With rev-vdW-DF2//r2SCAN+rVV10, we obtain for H2 adsorbed on a full inhibitor layer of butyltrihydroxysilane (bound by Si(nBu)(OH)3 → SiC4H11O3* + ½ H2; 5.1 per nm²) on clean Ru(0001) (in-plane cell area 1.57 nm²) (remark: r2SCAN+rVV10 missed its lab check on layers' densities and losses) a molecular adsorption energy (negative if bound) of -0.12 eV.
With transition-state theory on r2SCAN+rVV10, we obtain for the reaction Si-H* + Hf(MeCp)2Me(OMe) → Si-Hf(MeCp)2(OMe)* + CH4 (Hf(MeCp)2Me(OMe) = methoxo(methyl)bis(methylcyclopentadienyl)hafnium) on (0001) face of 4H-SiC with a single hydrogen atom on every outermost silicon (10 Pa gas pressure, 0.98 nm² cell) (remark: not checked against measurements; on the hexagonally stacked one of this polytype's two terraces) a Arrhenius activation energy of desorption of the gaseous product (250 °C) of 0.08 eV, a log10 of the prefactor of desorption of the gaseous product in s⁻¹ (250 °C) of 13.7 and a log10 of the rate constant of desorption of the gaseous product in s⁻¹ (250 °C) of 13.0.